NiSi2P3, (010)-oriented film, about 11 Å thick (on the ordered crystal's own axes); r²SCAN; N(E) within ~0.2 eV of E_F: 0.398 states/eV per atom